Computed values

At the r2SCAN+rVV10 level, a (1 1 0)-oriented surface of FeMn2Ni2Pd (space group P4mm) (thickness t = 3.9 Å) (remark: doubtful) shows a spin polarisation near the Fermi level of -41.83 %.
At the HSE06 level, indium-site gold in GaInO4Zn (space group R3m) (sublattice concentration 1/4) shows a theoretical widest gap near the Fermi level of 1.827 eV, a theoretical gap between filled and empty levels of 1.827 eV, a net spin moment of the cell of 2 μB and a largest spin moment on one atom of 0.951 μB. In the lab, undoped GaInO4Zn (phase not stated) shows a band gap of 3.4 eV.